Q: What does r2SCAN give for Fe3Pd6Au (space group P21/m)?
A: The average Bader charge of Fe is 0.79 e, the average Bader charge of Pd is -0.35 e and the average Bader charge of Au is -0.28 e.

Task: estimate the r²SCAN+U result for TiTaVO6 (space group P42nm).
Answer: average Bader charge of Ti 2.43 e, average Bader charge of Ta 3.05 e, average Bader charge of V 2.01 e and average Bader charge of O -1.25 e